| crystal | space group | system | functional | remark | result |
|---|---|---|---|---|---|
| trigonal ordered Ta0.5Nb0.5N | P321 | - | r²SCAN+rVV10 | - | near-Fermi-level density of states (DOS, window half-width ≈ 0.4 eV) 0.113 states/eV per atom |
| RuCo3NiAg3 | P1 | - | PBEsol | - | near-Fermi-level density of states (DOS, window half-width ≈ 0.4 eV) 1.022 states/eV per atom; near-EF spin polarization -47.09 %; maximum local spin moment 1.784 Bohr magnetons; mixing enthalpy with respect to Cm RuCo4Ag3 and Cm RuNi4Ag3 -1.726 meV per atom |
| L10 FeNi | - | rhenium on the nickel site (Re(Ni)), 25% Re | r²SCAN+rVV10 | - | near-Fermi-level density of states (DOS, window half-width ≈ 0.4 eV) 0.862 states/eV per atom; near-EF spin polarization -4.44 %; total spin magnetic moment of the cell 10.73 Bohr magnetons; maximum local spin moment 2.611 Bohr magnetons |
| Ti2In | P63/mmc | neutral O interstitial, 36-atom cell | LDA | - | near-Fermi-level density of states (DOS, window half-width ≈ 0.4 eV) 1.220 states/eV per atom |
| MgLa2Y | P4mm | neutral La-on-Mg antisite, 32-atom cell | HSE06 | - | near-Fermi-level density of states (DOS, window half-width ≈ 0.4 eV) 1.069 states/eV per atom |
| Ti2AlN | P63/mmc | Pb substituting for Ti, 25% Pb | WC | doubtful: the average over energy may be far from the value at the Fermi level itself, and can even change the other way | near-Fermi-level density of states (DOS, window half-width ≈ 0.4 eV) 0.464 states/eV per atom |
| tetragonal uranium(IV) oxysulfide (UOS) | P4/nmm | bromine on the sulfur site (Br(S)), 1 in 8 | PBEsol+U | doubtful | near-Fermi-level density of states (DOS, window half-width ≈ 0.4 eV) 0.131 states/eV per atom; near-EF spin polarization 56.23 % |
| monoclinic WSi5C6 | P2 | - | r2SCAN | - | near-Fermi-level density of states (DOS, window half-width ≈ 0.4 eV) 0.380 states/eV per atom |